Crystal & Symmetry & Functional & Remark & Result \\
\hline
ZnCdMgSe$_{2}$S & C2 & PET-OMAD-S (machine-learned potential) & - & VRH shear modulus G 18.06 GPa; Young's modulus E in the Hill approximation 48.88 GPa; max. Γ phonon freq. (computed cell) 335.9 cm⁻¹; mixing enthalpy with respect to Imm2 MgCdZnS$_{3}$ and Imm2 MgCdZnSe$_{3}$ 6.646 meV atom⁻¹; ν (Hill average) 0.353; longitudinal wave velocity of the polycrystalline aggregate 4.218 km s⁻¹ \\
ordered Zn$_{0.5}$Hg$_{0.5}$S & I-42d & Stillinger-Weber (force field) & - & VRH shear modulus G 23.06 GPa; Young's modulus E in the Hill approximation 62.74 GPa; c$_{11}$ 101.8 GPa; c$_{12}$ 63.19 GPa; c$_{13}$ 61.97 GPa; c$_{33}$ 95.86 GPa \\
Ti2MoNi & P4/mmm & PET-OMat-S (machine-learned potential) & - & VRH shear modulus G 39.87 GPa; Young's modulus E in the Hill approximation 110.3 GPa; c$_{11}$ 235.8 GPa; c$_{12}$ 155.2 GPa; c$_{13}$ 92.18 GPa; c$_{33}$ 265.3 GPa \\
Li$_{3}$Fr$_{2}$I$_{4}$Br & C2/m & PET-MAD-S 1.6+D3(BJ) (machine-learned potential) & - & VRH shear modulus G 7.83 GPa; Young's modulus E in the Hill approximation 19.95 GPa; max. Γ phonon freq. (computed cell) 312.2 cm⁻¹; mixing enthalpy with respect to C2/m Fr$_{2}$Li$_{3}$I$_{5}$ and C2/m Fr$_{2}$Li$_{3}$Br$_{5}$ -7.163 meV atom⁻¹; ν (Hill average) 0.273; longitudinal wave velocity of the polycrystalline aggregate 2.304 km s⁻¹ \\
Al$_{3}$Cu$_{3}$NbW & P4mm & PET-OMAD-S (machine-learned potential) & - & VRH shear modulus G 66.54 GPa; Young's modulus E in the Hill approximation 173.7 GPa; c$_{11}$ 205.9 GPa; c$_{12}$ 135.7 GPa; c$_{13}$ 110.5 GPa; c$_{33}$ 213.0 GPa \\
PdCo$_{4}$Ni & P2/m & PET-OMat-S (machine-learned potential) & - & VRH shear modulus G 88.79 GPa; Young's modulus E in the Hill approximation 229.7 GPa; ν (Hill average) 0.294; longitudinal wave velocity of the polycrystalline aggregate 5.659 km s⁻¹; transverse wave speed c$_{T}$ in a polycrystalline solid 3.058 km s⁻¹; elastic-constant Debye temperature T$_{D}$ 447.8 K \\
LiHg2TlSeS3 & Cm & PET-MAD-S 1.6 (machine-learned potential) & - & VRH shear modulus G 14.59 GPa; Young's modulus E in the Hill approximation 39.21 GPa; max. Γ phonon freq. (computed cell) 362.9 cm⁻¹; mixing enthalpy with respect to I-42m LiHg$_{2}$TlS$_{4}$ and I-42m LiHg$_{2}$TlSe$_{4}$ 1.211 meV atom⁻¹; ν (Hill average) 0.344; longitudinal wave velocity of the polycrystalline aggregate 3.112 km s⁻¹ \\
Ag$_{2}$AuPt$_{3}$Pd$_{4}$La$_{2}$ & Pm & PET-MAD-S 1.6 (machine-learned potential) & - & VRH shear modulus G 39.55 GPa; Young's modulus E in the Hill approximation 106.9 GPa; max. Γ phonon freq. (computed cell) 242.0 cm⁻¹; mixing enthalpy with respect to Imm2 LaPd$_{2}$Pt$_{2}$Ag and Imm2 LaPd$_{2}$Au$_{2}$Ag -2.339 meV atom⁻¹; ν (Hill average) 0.352; longitudinal wave velocity of the polycrystalline aggregate 3.725 km s⁻¹ \\
PdMnHg & P4/nmm & SevenNet-l3i5 (machine-learned potential) & not the ground state; doubtful: it relaxed to a cell whose proportions differ from the given one's by over 8% & VRH shear modulus G 39.18 GPa; Young's modulus E in the Hill approximation 109.6 GPa; c$_{11}$ 250.8 GPa; c$_{12}$ 173.1 GPa; c$_{13}$ 137.5 GPa; c$_{33}$ 237.5 GPa \\
YLaO$_{3}$ & R-3 & DFT-PBEsol & - & VRH shear modulus G 48.08 GPa; Young's modulus E in the Hill approximation 127.8 GPa; c$_{11}$ 232.0 GPa; c$_{12}$ 127.3 GPa; c$_{13}$ 84.13 GPa \\
Zn$_{3}$Mg$_{3}$S$_{5}$Se & P3m1 & PET-OMAD-S (machine-learned potential) & - & VRH shear modulus G 22.00 GPa; Young's modulus E in the Hill approximation 59.07 GPa; c$_{11}$ 95.66 GPa; c$_{12}$ 49.90 GPa; c$_{13}$ 40.26 GPa; c$_{33}$ 110.1 GPa \\
Ba5SSe4 & Immm & PET-OMAD-S (machine-learned potential) & - & VRH shear modulus G 21.09 GPa; Young's modulus E in the Hill approximation 53.69 GPa; ν (Hill average) 0.273; longitudinal wave velocity of the polycrystalline aggregate 3.689 km s⁻¹; transverse wave speed c$_{T}$ in a polycrystalline solid 2.062 km s⁻¹; elastic-constant Debye temperature T$_{D}$ 209.6 K \\
MgCdHg2Te4 & P3m1 & DFT-PBEsol & - & VRH shear modulus G 12.65 GPa; Young's modulus E in the Hill approximation 34.32 GPa; c$_{11}$ 58.47 GPa; c$_{12}$ 34.39 GPa; c$_{13}$ 26.64 GPa; c$_{33}$ 66.40 GPa \\
Ru$_{3}$WTi$_{4}$ & P4/mmm & MACE-MPA-0 (machine-learned potential) & - & VRH shear modulus G 94.06 GPa; Young's modulus E in the Hill approximation 245.3 GPa; c$_{11}$ 371.4 GPa; c$_{12}$ 130.0 GPa; c$_{13}$ 120.5 GPa; c$_{33}$ 395.1 GPa \\
CaGa2SiPN3 & Cm & DFT-PBEsol & - & VRH shear modulus G 52.11 GPa; Young's modulus E in the Hill approximation 137.9 GPa; max. Γ phonon freq. (computed cell) 788.5 cm⁻¹; ν (Hill average) 0.323; longitudinal wave velocity of the polycrystalline aggregate 6.862 km s⁻¹; transverse wave speed c$_{T}$ in a polycrystalline solid 3.506 km s⁻¹ \\
Ta$_{2}$BaAs$_{2}$O$_{11}$ & R-3m & DFT-PBEsol & - & VRH shear modulus G 47.49 GPa; Young's modulus E in the Hill approximation 119.0 GPa; c$_{11}$ 185.9 GPa; c$_{12}$ 76.64 GPa; c$_{13}$ 38.54 GPa \\